Computed values

compound	symmetry	case	method	remark	result	measured
Sn3Y	No. 221	-	LDA	-	volume 24.4 Å³ per atom	-
zeta′-SnAu5	-	neutral Au-site vacancy (V_Au) (next to 10 Au and 2 Sn), 24-atom cell	GGA-PBEsol	-	mean outward shift of the defect site's first shell of neighbours -0.053 Å; largest shift of a host atom 0.115 Å	-
ordered Al1.5Ga0.5O3	No. 146	Hg replacing Ga (Hg_Ga), 1 in 4	GGA-PBE	-	substitution energy 6.52 eV	-
ordered Mg0.5Hg0.5S(11-20) slab	No. 160	4.1 Å film	GGA-PBE	-	surface energy 0.24 J/m²	-
ordered AlAs0.5Sb0.5	No. 115	Se replacing Sb (Se_Sb), 1 in 8	GGA-PBEsol	-	calculated widest gap near the Fermi level 0.551 eV; calculated gap between filled and empty levels 0.000 eV	-
B2 AuLu(110) slab	-	9.8 Å film	GGA-PBEsol	-	work function 3.61 eV	-
WMo2O9	No. 65	-	r²SCAN	doubtful: the cell and its end members may not have kept one structure	energy of mixing from WO3 and MoO3 in the P6/mmm structure 0.942 meV/atom	-
ordered Hf0.5Ti0.5NbC2(010) slab	No. 12	4.7 Å film	r²SCAN	-	work function 3.80 eV	-
Nb5TaAs3P3	No. 8	Si replacing As (Si_As) (next to 4 Nb and 2 Ta), 11.1% Si	GGA-PBEsol	-	density of states within about 0.4 eV of the Fermi level 0.285 states/eV per atom	-
C40 VSi2(0001) slab	No. 181	4.2 Å film	GGA-PBEsol	-	work function 4.22 eV	VSi2 (P6222): work function = 3.2 eV (298 K)
NbC	-	(110) thin film, about 13 Å thick, with V for the outermost Nb	RPBE	-	calculated band gap 0.00 eV	-
P2S3	No. 2	two-dimensional (2D) nanosheet, 1 layer	PBE+D3(BJ)	-	ionization energy 5.64 eV	-